First-principles data

## rock-salt CaO (Fm-3m)
r²SCAN results
constant-volume temperature coefficient of the bandgap at room temperature: -0.27 meV/K
fixed-lattice el-ph contribution to ΔEg(ZPR): -375 meV
electron-phonon renormalization of the band gap at room temperature (fixed lattice): -401 meV

## Na3LaNd2Te6 (C2/m)
r²SCAN results
remark: 4f levels left out
constant-volume temperature coefficient of the bandgap at room temperature: -0.36 meV/K
fixed-lattice el-ph contribution to ΔEg(ZPR): -75 meV
electron-phonon renormalization of the band gap at room temperature (fixed lattice): -151 meV

## ordered ZnSe0.5S0.5 (P3m1)
r²SCAN results
constant-volume temperature coefficient of the bandgap at room temperature: -0.44 meV/K
fixed-lattice el-ph contribution to ΔEg(ZPR): -81 meV
electron-phonon renormalization of the band gap at room temperature (fixed lattice): -174 meV

## SrZrN2 (R-3m)
r²SCAN results
thermal-expansion term (dE_g/dT)_TE at room temperature: 0.05 meV/K
zero-point lattice expansion (ZPLE) contribution to the band gap ZPR: 9 meV
lattice-expansion term of the band-gap renormalisation at room temperature: 20 meV

## 2H-YCuO2 (P6_3/mmc)
r²SCAN results
thermal-expansion term (dE_g/dT)_TE at room temperature: 0.02 meV/K
zero-point lattice expansion (ZPLE) contribution to the band gap ZPR: 5 meV
lattice-expansion term of the band-gap renormalisation at room temperature: 11 meV

## Ag2GeS3 (Cmc21)
r²SCAN results
constant-volume temperature coefficient of the bandgap at room temperature: -0.06 meV/K
fixed-lattice el-ph contribution to ΔEg(ZPR): -81 meV
electron-phonon renormalization of the band gap at room temperature (fixed lattice): -69 meV

## ordered Hf0.5Zr0.5O2 (P-1)
r²SCAN results
constant-volume temperature coefficient of the bandgap at room temperature: -0.47 meV/K
fixed-lattice el-ph contribution to ΔEg(ZPR): -483 meV
electron-phonon renormalization of the band gap at room temperature (fixed lattice): -552 meV

## chalcopyrite CuBSe2 (I-42d)
r²SCAN results
thermal-expansion term (dE_g/dT)_TE at room temperature: -0.04 meV/K
zero-point lattice expansion (ZPLE) contribution to the band gap ZPR: 9 meV
lattice-expansion term of the band-gap renormalisation at room temperature: -5 meV

## BaSi6N8 (Imm2)
r²SCAN results
constant-volume temperature coefficient of the bandgap at room temperature: -0.55 meV/K
fixed-lattice el-ph contribution to ΔEg(ZPR): -482 meV
electron-phonon renormalization of the band gap at room temperature (fixed lattice): -571 meV

## SrPdF4 (I4/mcm)
r²SCAN results
remark: By 300 K the gap moves by over half of itself, which is too much for a theory of second order
constant-volume temperature coefficient of the bandgap at room temperature: -2.16 meV/K
fixed-lattice el-ph contribution to ΔEg(ZPR): -847 meV
electron-phonon renormalization of the band gap at room temperature (fixed lattice): -1212 meV

## ordered Ge0.25Si0.75 (P-4m2)
r²SCAN results
constant-volume temperature coefficient of the bandgap at room temperature: -0.22 meV/K
fixed-lattice el-ph contribution to ΔEg(ZPR): -53 meV
electron-phonon renormalization of the band gap at room temperature (fixed lattice): -93 meV

## 3R-WS2 (R3m)
r²SCAN results
constant-volume temperature coefficient of the bandgap at room temperature: -0.19 meV/K
fixed-lattice el-ph contribution to ΔEg(ZPR): -36 meV
electron-phonon renormalization of the band gap at room temperature (fixed lattice): -71 meV